Compound  Space group  Case  Method  Remark  Result
CaAg<sub>2</sub>  Imma  neutral silver antisite on the calcium site (Ag<sub>Ca</sub>), cell size N<sub>atoms</sub> = 24  DFT (r2SCAN)  -  DOS near E<sub>F</sub> (about ±0.4 eV) 0.363 states/eV per atom
Mn2FePtNi2  P4mm  (110) surface, 5.8 Å film  hybrid DFT (HSE06)  doubtful: the run may have ended in a false, metastable or unconverged electronic or spin state  magnetic moment per atom 2.4 Bohr magnetons per atom
β-MoB  Cmcm  (100) surface, 7.8 Å film  AM05  -  vacuum work function 4.1 eV
beta-BaV<sub>2</sub>P<sub>4</sub>O<sub>14</sub>  -  -  DFT (LDA)  -  maximum site-projected spin moment 1.806 Bohr magnetons